{"compound": "orthorhombic Ti₂CoNi", "space_group": "Amm2", "method": "r2SCAN", "formation energy [eV/atom]": -0.34}
{"compound": "monoclinic Al₅P₂As₃", "space_group": "C2", "system": "(100) facet, 8.8 Å thick", "method": "BEEF-vdW", "electron affinity [eV]": 4.72}
{"compound": "monoclinic Sc₃AsTe", "space_group": "P2₁/m", "system": "(100) facet, 12.8 Å thick", "method": "LDA", "density of states within about 0.2 eV of the Fermi level [states/eV per atom]": 1.070}
{"compound": "hexagonal VS (vanadium monosulfide)", "space_group": "P6̄m2", "system": "neutral vanadium-site vacancy, S-rich limit, 36-atom supercell", "method": "PBEsol", "formation energy [eV]": -1.00}
{"compound": "Ti2RhGa3", "space_group": "P63/mmc", "method": "r2SCAN+SOC", "density of states within about 0.4 eV of the Fermi level [states/eV per atom]": 0.547}
{"compound": "orthorhombic TiV₃", "space_group": "Cmcm", "system": "(001) facet, 6.3 Å thick", "method": "PBEsol", "density of states within about 0.2 eV of the Fermi level [states/eV per atom]": 1.504}
{"compound": "orthorhombic K₂Li₂ZrTe₄", "space_group": "C222", "system": "Sc at the Zr position, substitution level 1/4", "method": "LDA", "remark": "doubtful", "net spin moment of the cell [μB]": 0.000, "largest spin moment on one atom [μB]": 0.000}
{"compound": "orthorhombic NbMo₂Si₆", "space_group": "C222", "method": "PBEsol", "density of states within about 0.4 eV of the Fermi level [states/eV per atom]": 0.271}